* CaV2O5 (Cmcm): r2SCAN+D3(BJ) (remark: doubtful) electron effective mass 3.31 m_e
* NiHfGe2 (100) surface (P4/nmm), 7.6 Å thick film: MACE-MPA-0 (machine-learned potential) E_surf 1.6 J m⁻²
* Sn2Hf3Se5Te5 (P1), neutral Se-site vacancy (site 2 of 5), supercell of 30 atoms: HSE06+D3(BJ) average DOS within approximately ±0.4 eV of the Fermi level 0.140 states/eV per atom
* MgCa5 (11-20) surface (P-6m2), 5.7 Å thick film: DFT-PBEsol E_surf 0.6 J m⁻²
* Zn3AuCa, (100) slab, about 8 Å thick, with platinum in place of the outermost gold: DFT-r2SCAN (remark: doubtful) average DOS within approximately ±0.2 eV of the Fermi level 0.317 states/eV per atom
* Y2BaO4 (Cmcm), La-on-Ba substitution, 1/4 substitution: vdW-DF3-opt1 substitutional energy -0.3 eV
* Hf2ZrO (Pnna): MS1 average DOS within approximately ±0.4 eV of the Fermi level 0.460 states/eV per atom
* AlNi8Zr3 (Cm): DFT-HSE06 average DOS within approximately ±0.4 eV of the Fermi level 0.495 states/eV per atom
* Ti4Si3Ge (P2/m), neutral Ge-site vacancy, supercell of 32 atoms: DFT-PBEsol average DOS within approximately ±0.4 eV of the Fermi level 0.677 states/eV per atom
* MgLi2Si (F-43m), neutral Mg-site vacancy, 64-atom simulation cell, with respect to the elemental phases: DFT-HSE06 (remark: doubtful: it includes the strain energy of another functional's geometry) E_form -0.5 eV
* Al2BP2As (100) surface (I-4m2), 3.6 Å thick film: r2SCAN+D4+SOC ionization potential (IP) 5.3 eV
* FeMg2O4 (I4_1/amd), Mn-on-Mg substitution, 1/8 substitution: DFT-PBEsol average DOS within approximately ±0.4 eV of the Fermi level 0.305 states/eV per atom, electron spin polarization in an energy window around EF 98.89 %, net spin magnetic moment per cell 21 Bohr magnetons, largest on-site spin moment 3.469 Bohr magnetons
* Ga2Al3As3Sb2 (Imm2), (100) surface, 6.2 Å film: MS-B86bl ionization potential (IP) 4.8 eV
* HfSn2S3Se3 (R3): r2SCAN+D3(BJ) unit cell dimension a 6.483 Å, cell length c 18.38 Å
* La4AlIn3O4 (I4mm): N12 mean atomic volume 23 Å³ per atom
* WMo4S4Se6 (Cm): DFT (LDA) hole eff. mass (directional harmonic avg.) 0.846 m_e
* NiN2S2 (C2/m): DFT-HSE06 theoretical largest spacing between adjacent energy levels near the Fermi level 1.008 eV, theoretical E_LUMO − E_HOMO 1.008 eV
* SrPd2Sb2 (P4/nmm), (100) surface, 11.6 Å film: DFT-PBEsol E_vac − EF 4.0 eV
* CdAg2GeSeTe3 (Cm): SevenNet-0 (machine-learned potential) bulk modulus B0 39 GPa
* Rb4Hg2O (C2/m), (010) surface, 8.5 Å film: DFT-r2SCAN (remark: doubtful: the cells may differ in a second way, such as a distortion that only some of them made, so their differences needn't come from the stated change) electron affinity χ 1.7 eV
* Hg4MgSTe4 (Imm2): DFT-HSE06 theoretical Eg (direct) 0.300 eV
* Mg12PtIn3 (P4/mmm): DFT-HSE06 average DOS within approximately ±0.4 eV of the Fermi level 0.368 states/eV per atom
* Cu5Pd4 (010) surface (Immm), 8.0 Å thick film: DFT-HSE06 E_vac − EF 4.6 eV
* Sn3Pd2RuMg3 (10-10) surface (P-62m), 19.7 Å thick film: DFT-r2SCAN average distance from each atom to its closest neighbor 2.748 Å, height difference between the highest and lowest nuclei in the film 18.15 Å, minimum distance between any two atoms 2.676 Å